Simulation summary

ωB97M-V//r2SCAN+rVV10 run on amorphous SiO₂ with 4.1 F/nm², ligand transfer F* + Ga(NMe2)3 → NMe2* + GaF(NMe2)2, which hands NMe2 to a top Si atom (originally bonded to 3 O and 1 F), 1.45 nm² cell (remark: r2SCAN+rVV10 missed its lab check on barriers; a lower path may exist; one patch of a glass that a learned potential made; the saddle may be that of another motion; the surface is metastable, as it has a lower form) finished: activation energy from the adsorbed state = 0.67 eV, ETS relative to the separated reactants = -0.27 eV, reverse barrier (from the adsorbed state) = 1.03 eV
HSE06-D3(BJ)//r2SCAN+rVV10 run on unpassivated Ge(111)-2×2 surface with germanium adatoms, reaction SiCl4(g) → SiCl3* + Cl* (dissociative adsorption; SiCl3 goes to the Ge rest atom and Cl to the Ge adatom) at an adatom and the nearest rest atom (bare Ge and bare Ge), 1.66 nm² cell (remark: r2SCAN+rVV10 missed its lab check on barriers) finished: activation energy from the adsorbed state = 0.53 eV, TS energy vs. separated reactants = -0.14 eV, Ea,rev = 1.47 eV, overall energy barrier (largest rise from any state to a later one) = 0.53 eV
HSE06-D3(BJ)//r2SCAN+rVV10 with a ωB97M-V cluster correction run on β-Si₃N₄(0001) (NH₂: 6.0 nm⁻², NH: 6.0 nm⁻²), etch step (*N)2(*NH)Si(CH3) + H2O(g) → (*N)2(*NH)Si(OH) + CH4(g) (H2O replacing CH3), 1.50 nm² cell (remark: r2SCAN+rVV10 missed its lab check on barriers; a lower path may exist; the saddle may be that of another motion) finished: activation energy from the adsorbed state = 3.29 eV, ETS (relative to separated reactants) = 2.81 eV, backward barrier from the surface-bound products = 4.50 eV